First-principles data

platinum(IV) selenide, Se_Pt× defect in a sheet, 36-atom cell by DFT (PBE) → ionization potential 5.34 eV
RuWN₂ in P3m1, no. 156, Vac_Ru× defect, 36-atom cell by DFT (PBE) → density of states within about 0.4 eV of the Fermi level 0.553 states/eV per atom
TiHfCN in R3m, no. 160 by DFT (PBE) → density of states within about 0.4 eV of the Fermi level 0.301 states/eV per atom
calcium zirconium sulfide in Pnma, no. 62, As_S defect (next to 2 Zr), 1 in 24 by DFT-LDA (remark: doubtful: it includes the strain energy of another functional's geometry) → substitution energy 2.64 eV
9R-zinc monosulfide, (112̄0) slab, 3.8 Å film by DFT (PBE) → ionization potential 6.25 eV [expt.: ZnS (phase not stated): ionisation energy 7.5 eV]
cadmium hafnate in C2/m, no. 12 by DFT (PBEsol) (remark: doubtful) → mean distance to the nearest neighbour 2.065 Å, lattice constant a 12.01 Å
HfSe2, P substituting for Se in a sheet, 12.5% P by DFT (PBEsol) → density of states within about 0.4 eV of the Fermi level 0.268 states/eV per atom
AgCuS₂ in P2₁/c, no. 14 by PBE+D3(BJ) → density of states within about 0.2 eV of the Fermi level 0.391 states/eV per atom